Computed values

Compound  Case  Functional  Remark  ⁹³Nb NQCC [MHz]
diamond cubic Si  niobium at an interstitial site (Nbᵢ), charge +2, spin 3/2, about Td symmetry, nucleus: Nb with 10 Si at 2.49 to 2.79 Å, part of the defect and with the most spin  DD-PBE0 on HSE06 geometries  not checked against measurements; sensitive to the k-mesh  0.00